First-principles data

Crystal, Space group, Method, Remark, Result
CuSbS, No. 62, Boltzmann equation in r2SCAN, without scattering by electrons, ratio of maximum to minimum directional lattice thermal conductivity at 300 K from the Boltzmann transport equation with the r2SCAN functional 1.88; smallest eigenvalue of the κ_L tensor at 300 K (r2SCAN-BTE) 3.29 W/m·K; average lattice thermal conductivity at 300 K from the Boltzmann transport equation with r2SCAN 4.34 W/m·K
In5SnSb3Te, No. 1, Boltzmann equation in r2SCAN, without scattering by electrons, "ratio of maximum to minimum directional lattice thermal conductivity at 300 K from the Boltzmann transport equation with the r2SCAN functional 1.03; smallest eigenvalue of the κ_L tensor at 300 K (r2SCAN-BTE) 5.81 W/m·K; κ_l,avg at T = 300 K (r²SCAN) 5.9 W/m·K"
La3AgO, No. 63, Boltzmann equation in r2SCAN, "without scattering by electrons; metallic, and in good metals electrons carry most of the heat; the lattice part leaves out scattering by electrons, so may be too high", "ratio of maximum to minimum directional lattice thermal conductivity at 300 K from the Boltzmann transport equation with the r2SCAN functional 1.55; smallest eigenvalue of the κ_L tensor at 300 K (r2SCAN-BTE) 1.10 W/m·K; κ_l,avg at T = 300 K (r²SCAN) 1.5 W/m·K"
YCu2Te3, C2/m, Boltzmann equation in r2SCAN, without scattering by electrons, "ratio of maximum to minimum directional lattice thermal conductivity at 300 K from the Boltzmann transport equation with the r2SCAN functional 2.60; smallest eigenvalue of the κ_L tensor at 300 K (r2SCAN-BTE) 0.77 W/m·K; κ_l,avg at T = 300 K (r²SCAN) 1.36 W/m·K"